Simulation summary

[r2SCAN, from the Fermi surface] Ac₂Al₉ (I4/mmm): mean plasma frequency = 3.91 eV